cubic NiSi2 in Fm-3m, No. 225 by PBEsol on rescaled r²SCAN geometries => formation energy from the elements -0.5 eV/atom; vs measured: formation enthalpy -20.7 kcal/mol (CaF2 type)